DFT results

DFT-r2SCAN run on cupric selenite (CuSeO3) (P-1) (remark: without LO-TO splitting) finished: highest-frequency Γ mode without LO–TO splitting = 831 1/cm
r²SCAN+rVV10 run on VOF3 (P21/c) (remark: without LO-TO splitting) finished: highest-frequency Γ mode without LO–TO splitting = 989 1/cm